{"formula": "Sc3Ag4Si4", "sg": "Immm", "xc": "r2SCAN", "absorption of a small sphere in water (400 to 700 nm) [μm²/μm³]": 13, "absorption of a small sphere in water (700 to 1350 nm) [μm²/μm³]": 4.8}
{"formula": "AgInSn", "sg": "Ima2", "xc": "r2SCAN", "absorption of a small sphere in water (400 to 700 nm) [μm²/μm³]": 8.6, "absorption of a small sphere in water (700 to 1350 nm) [μm²/μm³]": 1.9}
{"formula": "Sc2RuSnC", "sg": "P4/mmm", "xc": "r2SCAN", "absorption of a small sphere in water (400 to 700 nm) [μm²/μm³]": 16, "absorption of a small sphere in water (700 to 1350 nm) [μm²/μm³]": 7.2}
{"formula": "CaRh4In3", "sg": "P4/mmm", "xc": "r2SCAN", "absorption of a small sphere in water (400 to 700 nm) [μm²/μm³]": 18, "absorption of a small sphere in water (700 to 1350 nm) [μm²/μm³]": 5.1}
{"formula": "AuF", "sg": "Pnma", "xc": "r²SCAN+rVV10", "absorption of a small sphere in water (400 to 700 nm) [μm²/μm³]": 10, "absorption of a small sphere in water (700 to 1350 nm) [μm²/μm³]": 2.2}
{"formula": "Cu2ZrTe3", "sg": "P21/m", "xc": "r²SCAN+rVV10", "absorption of a small sphere in water (400 to 700 nm) [μm²/μm³]": 8.6, "absorption of a small sphere in water (700 to 1350 nm) [μm²/μm³]": 2.5}
{"formula": "Sc3SnN", "sg": "Cmmm", "xc": "r2SCAN", "absorption of a small sphere in water (400 to 700 nm) [μm²/μm³]": 15, "absorption of a small sphere in water (700 to 1350 nm) [μm²/μm³]": 6.5}
{"formula": "ZrCu2Zn", "sg": "P63/mmc", "xc": "r2SCAN", "absorption of a small sphere in water (400 to 700 nm) [μm²/μm³]": 14, "absorption of a small sphere in water (700 to 1350 nm) [μm²/μm³]": 8.2}
{"formula": "ErRh3B2", "sg": "P6/mmm", "xc": "r2SCAN", "absorption of a small sphere in water (400 to 700 nm) [μm²/μm³]": 18, "absorption of a small sphere in water (700 to 1350 nm) [μm²/μm³]": 3.7}
{"formula": "TiMnIr2", "sg": "Fm-3m", "xc": "r2SCAN", "absorption of a small sphere in water (400 to 700 nm) [μm²/μm³]": 7.5, "absorption of a small sphere in water (700 to 1350 nm) [μm²/μm³]": 3.5}
{"formula": "Ti4Sb3", "sg": "I-43d", "xc": "r2SCAN", "absorption of a small sphere in water (400 to 700 nm) [μm²/μm³]": 16, "absorption of a small sphere in water (700 to 1350 nm) [μm²/μm³]": 6.8}
{"formula": "Ti4Nb4Mo3", "sg": "C2/m", "xc": "r2SCAN", "absorption of a small sphere in water (400 to 700 nm) [μm²/μm³]": 12, "absorption of a small sphere in water (700 to 1350 nm) [μm²/μm³]": 3.8}
{"formula": "Zn2Sn", "sg": "Imm2", "xc": "r2SCAN", "absorption of a small sphere in water (400 to 700 nm) [μm²/μm³]": 7.6, "absorption of a small sphere in water (700 to 1350 nm) [μm²/μm³]": 2.2}
{"formula": "BaInSn", "sg": "P3m1", "xc": "r2SCAN", "absorption of a small sphere in water (400 to 700 nm) [μm²/μm³]": 14, "absorption of a small sphere in water (700 to 1350 nm) [μm²/μm³]": 4.8}
{"formula": "Pd3BiSb", "sg": "C2/m", "xc": "r2SCAN", "absorption of a small sphere in water (400 to 700 nm) [μm²/μm³]": 20, "absorption of a small sphere in water (700 to 1350 nm) [μm²/μm³]": 4.5}
{"formula": "MgTiAg2", "sg": "Fm-3m", "xc": "r2SCAN", "absorption of a small sphere in water (400 to 700 nm) [μm²/μm³]": 20, "absorption of a small sphere in water (700 to 1350 nm) [μm²/μm³]": 6.1}
{"formula": "YbNiSn", "sg": "Pnma", "xc": "r2SCAN", "absorption of a small sphere in water (400 to 700 nm) [μm²/μm³]": 21, "absorption of a small sphere in water (700 to 1350 nm) [μm²/μm³]": 7.4}
{"formula": "ScZrSb", "sg": "I4/mmm", "xc": "r2SCAN", "absorption of a small sphere in water (400 to 700 nm) [μm²/μm³]": 16, "absorption of a small sphere in water (700 to 1350 nm) [μm²/μm³]": 6.9}
{"formula": "Y8IrGe3Te4", "sg": "R-3m", "xc": "r²SCAN+rVV10", "absorption of a small sphere in water (400 to 700 nm) [μm²/μm³]": 12, "absorption of a small sphere in water (700 to 1350 nm) [μm²/μm³]": 5.6}
{"formula": "Rh5Be7", "sg": "Immm", "xc": "r2SCAN", "absorption of a small sphere in water (400 to 700 nm) [μm²/μm³]": 15, "absorption of a small sphere in water (700 to 1350 nm) [μm²/μm³]": 6.6}
{"formula": "Y2ZrZn6", "sg": "P6/mmm", "xc": "r2SCAN", "absorption of a small sphere in water (400 to 700 nm) [μm²/μm³]": 23, "absorption of a small sphere in water (700 to 1350 nm) [μm²/μm³]": 6.5}
{"formula": "CuGaAl2", "sg": "P4/mmm", "xc": "r2SCAN", "absorption of a small sphere in water (400 to 700 nm) [μm²/μm³]": 4.9, "absorption of a small sphere in water (700 to 1350 nm) [μm²/μm³]": 1.5}
{"formula": "ScNi5Al4", "sg": "P4/mmm", "xc": "r2SCAN", "absorption of a small sphere in water (400 to 700 nm) [μm²/μm³]": 21, "absorption of a small sphere in water (700 to 1350 nm) [μm²/μm³]": 7.8}
{"formula": "V4CuAlC2", "sg": "P-6m2", "xc": "r2SCAN", "absorption of a small sphere in water (400 to 700 nm) [μm²/μm³]": 14, "absorption of a small sphere in water (700 to 1350 nm) [μm²/μm³]": 5.0}